Calculations on SrIrF6·2H2O (P21/c) with r2SCAN meta-GGA yield an electric field gradient (EFG) Vzz at iridium nuclei of -43.0 ×10²¹ V/m² and a quadrupole asymmetry parameter for iridium of 0.05.
With r2SCAN meta-GGA, we obtain for CoPtGe2 (P21/m) an electric field gradient (EFG) Vzz at platinum nuclei of 16.7 ×10²¹ V/m² and a quadrupole asymmetry parameter for platinum of 0.59.
Calculations on Y3PdN (Cmcm) with r2SCAN meta-GGA yield an electric field gradient (EFG) Vzz at nitrogen nuclei of 0.63 ×10²¹ V/m², a quadrupole asymmetry parameter for nitrogen of 0.60, an absolute value of eQV_zz/h at the nitrogen nucleus of 0.311 MHz and a position of the highest-frequency peak in the nitrogen NQR spectrum of 0.281 MHz.
Calculations on Sc2Ir3Al (P63/mmc) with r2SCAN meta-GGA yield an electric field gradient (EFG) Vzz at iridium nuclei of -31.9 ×10²¹ V/m² and a quadrupole asymmetry parameter for iridium of 0.89.